Calculations on a neutral Sr interstitial in SrScPd2Al in I-4m2 (25-atom cell, from the pure elements) with SevenNet-0 (machine-learned potential) yield an E$_{f}$ of 2.9 eV.
With PET-OMAD-S (machine-learned potential), we obtain for a neutral C vacancy (next to 6 Hf) in Hf2Nb2VC5 in R-3m (40-atom cell, from the pure elements) an E$_{f}$ of 1.7 eV.
With OFR2, we obtain for a neutral Ga antisite on the Al site (next to 2 P and 2 Sb) in Ga$_{3}$Al$_{2}$P$_{4}$Sb in Imm2 (vs. pure elements, 50 atoms/cell) (remark: doubtful: it includes the strain energy of another functional's geometry) an E$_{f}$ of 0.2 eV.
Calculations on a neutral Na vacancy in NaO (disodium peroxide) in Cmce (32-atom supercell, O-rich conditions) with DFT-PBEsol yield an E$_{f}$ of 0.2 eV.
With PET-MAD-S 1.6 (machine-learned potential), we obtain for a neutral H interstitial in epsilon-Ti2N in P42/mnm (24-atom cell, Ti-rich) an E$_{f}$ of -0.3 eV.
With BEEF-vdW, we obtain for a neutral Pt vacancy (7-fold site) in Ca$_{3}$Pt$_{7}$Al$_{2}$ in C2/m (vs. pure elements, 36 atoms/cell) (remark: doubtful: it includes the strain energy of another functional's geometry) an E$_{f}$ of 2.0 eV.
Calculations on a neutral Al vacancy (next to 5 Al, 5 Cu and 2 Ir) in MoIr$_{4}$Cu$_{3}$Al$_{4}$ in C2 (vs. pure elements, 36 atoms/cell) with DFT-r2SCAN yield an E$_{f}$ of 1.9 eV.
With DFT-PBEsol, we obtain for a neutral Ga vacancy (site 1 of 6) in Ga$_{6}$PAs$_{4}$Sb in Cm (vs. pure elements, 36 atoms/cell) an E$_{f}$ of 2.2 eV.
Calculations on a neutral Ir vacancy (site 1 of 3) in Ti6Ir5 in Cmmm (33-atom cell, Ir-rich) with MACE-MPA-0 (machine-learned potential) yield an E$_{f}$ of 2.3 eV.
Calculations on a neutral Ga vacancy (next to 3 As and 1 Sb) in Ga$_{2}$B$_{4}$As$_{3}$Sb$_{3}$ in P3m1 (vs. pure elements, 36 atoms/cell) with SCAN+rVV10 (remark: doubtful: it includes the strain energy of another functional's geometry) yield an E$_{f}$ of 1.9 eV.
With r2SCAN+D3(BJ), we obtain for a neutral Ga antisite on the Se site (site 3 of 3) in In$_{3}$GaTeSe$_{3}$ in Pmn2$_{1}$ (vs. pure elements, 32 atoms/cell) an E$_{f}$ of 3.2 eV.
With r2SCAN+D3(BJ), we obtain for a neutral Sc vacancy (site 1 of 2) in Y$_{2}$ScInN$_{4}$ in C2/m (vs. pure elements, 32 atoms/cell) an E$_{f}$ of 9.5 eV.